Calculated properties

gas-phase dissociative ionization e⁻ + W(iPr)F5 → W(iPr)F4⁺ + F + 2 e⁻ by PBE0-D3(BJ)//ωB97X-D3(BJ) (remark: not checked against measurements) -> 0 K thermochemical threshold energy 12.15 eV
the gas-phase dissociative electron attachment e⁻ + As(NMe2)3 → As(NMe2)2 + NMe2⁻ by r2SCAN-D4//ωB97X-D3(BJ) (remark: not checked against measurements) -> 0 K thermochemical threshold energy 1.75 eV
gas-phase ion-pair formation e⁻ + SeH(NEtMe) → Se(NEtMe)⁺ + H⁻ + e⁻ by CCSD(T)//ωB97X-D3(BJ) (remark: not checked against measurements) -> 0 K thermochemical threshold energy 9.51 eV
gas-phase ion-pair formation e⁻ + CdMe2 → CdMe⁺ + CH3⁻ + e⁻ by PBE0-D3(BJ)//ωB97X-D3(BJ) (remark: not checked against measurements) -> 0 K thermochemical threshold energy 9.72 eV
gas-phase dissociative electron attachment e⁻ + GeMe2F → GeMeF⁻ + CH3 by PBE0-D3(BJ)//ωB97X-D3(BJ) (remark: not checked against measurements) -> 0 K thermochemical threshold energy 1.01 eV
gas-phase dissociative electron attachment e⁻ + LaMe → La + CH3⁻ by r2SCAN-D4//ωB97X-D3(BJ) (remark: not checked against measurements; an atom's spin-orbit lowering may be too small) -> 0 K thermochemical threshold energy 2.60 eV
CFI⁺ + F + 2e⁻ channel in electron ionization of gaseous CF2I by B2GP-PLYP-D3(BJ)//ωB97X-D3(BJ) (remark: not checked against measurements) -> 0 K thermochemical threshold energy 13.36 eV
gas-phase dissociative ionization e⁻ + AlCl2(SMe) → AlCl(SMe)⁺ + Cl + 2 e⁻ by B2GP-PLYP-D3(BJ)//ωB97X-D3(BJ) (remark: not checked against measurements) -> 0 K thermochemical threshold energy 12.15 eV
the gas-phase dissociative ionization e⁻ + Al(allyl) → Al⁺ + allyl + 2 e⁻ by B2GP-PLYP-D3(BJ)//ωB97X-D3(BJ) (remark: not checked against measurements) -> 0 K thermochemical threshold energy 8.51 eV
gas-phase EI fragmentation CHF=CF + e⁻ → [F]⁺ + CHFC + 2e⁻, parent molecule: 1,2-difluorovinyl radical by CCSD(T)//ωB97X-D3(BJ) (remark: not checked against measurements) -> 0 K thermochemical threshold energy 21.59 eV
gas-phase reaction e + CF3CH2CF3 → CF3CHCF3⁺ + H + 2e with rearrangement of the fragment ion, parent molecule: 1,1,1,3,3,3-hexafluoropropane by r2SCAN-D4//ωB97X-D3(BJ) -> 0 K thermochemical threshold energy 13.62 eV
gas-phase dissociative ionization e⁻ + Ni(CO)3(NMe3) → Ni(CO)2(NMe3) + CO⁺ + 2 e⁻ by r2SCAN-D4//ωB97X-D3(BJ) (remark: not checked against measurements) -> 0 K thermochemical threshold energy 15.25 eV
the gas-phase dissociative electron attachment e⁻ + SnMe3(SiCl3) → SnMe3⁻ + SiCl3 by B2GP-PLYP-D3(BJ)//ωB97X-D3(BJ) (remark: not checked against measurements) -> 0 K thermochemical threshold energy 1.51 eV
gas-phase dissociative ionization e⁻ + iPrNH2 → NHiPr + H⁺ + 2 e⁻, parent molecule: isopropylamine by ωB97M-V//ωB97X-D3(BJ) -> 0 K thermochemical threshold energy 17.68 eV
MoCl2(NH2)⁺ + Cl + 2e⁻ channel in electron ionization of gaseous MoCl3(NH2) by ωB97M-V//ωB97X-D3(BJ) (remark: not checked against measurements) -> 0 K thermochemical threshold energy 11.65 eV
gas-phase dissociative ionization e⁻ + AuMe3 → AuMe2 + CH3⁺ + 2 e⁻ by ωB97M-V//ωB97X-D3(BJ) (remark: not checked against measurements) -> 0 K thermochemical threshold energy 11.48 eV